Calculated properties

tetragonal Ir2Nb5Zr [P-4m2, tetragonal] | SevenNet-l3i5 (machine-learned potential) | ΔE_f: -0.4 eV/atom
In3GaBSb5 [R3m], -3% uniaxial strain along [0001] | HSE06 | computed band gap: 0.0 eV
orthorhombic Bi2GeO5 [Cmc21, orthorhombic], -1.2% [010] uniaxial strain | HSE06 | computed band gap: 3.8 eV [experiment: Bi2GeO5 (orthorhombic, Cmc21): optical gap = 3.35 eV (powder, nanostructure, from absorption edge near 370 nm, nanosheet microflowers, UV-vis diffuse reflectance)]
orthorhombic Al2LaLuO6 [Imm2, orthorhombic] | r²SCAN+rVV10 | ΔE_f: -3.7 eV/atom
monoclinic Au4Ba3Ca3Cd [Cm, monoclinic] | PET-MAD-S 1.6 (machine-learned potential) | ΔE_f: -0.7 eV/atom
tetragonal Co6CrY [P4/mmm, tetragonal] | PET-OMat-S (machine-learned potential) | ΔE_f: 0.1 eV/atom
rhombohedral F6NiSr [R-3, rhombohedral] | PBEsol | bulk modulus B: 26 GPa
trigonal Cd3Hg2S8Zn3 [P3m1, trigonal] | Stillinger-Weber (force field) | cell volume per atom: 23 Å^3/atom
Al5SiS4 [I4/m], at 12 GPa | HSEsol | density of states N(E) averaged over approximately E_F ± 0.2 eV: 0.222 states/eV per atom
tetragonal Cs2H5NaNbO [I4mm, tetragonal] | SevenNet-0 (machine-learned potential) | cell volume per atom: 20 Å^3/atom
monoclinic C5H8Cl8Nb2O5 [P21/c, monoclinic] | r²SCAN+D3(BJ) | shear modulus (VRH average): 4.66 GPa | isotropic Young's modulus in the Voigt–Reuss–Hill (VRH) scheme: 12.12 GPa | VRH Poisson's ratio: 0.301
Cd2Pb2Se3Te [P3m1] | TASK | CBM effective mass: 0.38 m_0